Calculated properties

1. initially bare TiN(100), then modified (added O: 8.4 per nm²), recoil ejection of TiO4 from the surface, kick along the outward normal to the group TiO4 as a whole with ligands that it shared with its neighbours, which has 1 Ti-N and 4 O-Ti bonds to the surface and whose Ti lies 0.25 Å below the highest atom, 0.71 nm² cell at 0 K, one trajectory after a recoil of 29.64 eV: r2SCAN molecular dynamics net restoring force F acting on the recoiling TiO4 at 114.72 fs 0.57 eV/Å